Simulation summary

- Sc2Zn2In in P4/mbm: r2SCAN states at the Fermi level 0.55 per eV per atom
- Mn in Cmcm: r2SCAN states at the Fermi level 0.72 per eV per atom
- Mg4AgZn intermetallic in I422: r2SCAN permittivity at 633 nm (ε1) -27, permittivity at 633 nm (ε2) 11
- Al2Te4O11 in P21/c: HSE06 computed least direct gap 4.09 eV, computed band gap with spin-orbit coupling 3.95 eV, computed least direct gap with spin-orbit coupling 4.04 eV